DFT results

crystal & space group & method & length of lattice vector a [Å] & unit-cell edge length c [Å] & ρ [g/cc] & mean distance to the closest neighbouring atom [Å] & smallest interatomic separation [Å] \\
\hline
HgSnNP & P3m1, trigonal & GGA-PBE & 3.933 & 6.538 & 6.906 & 2.259 & 2.057 \\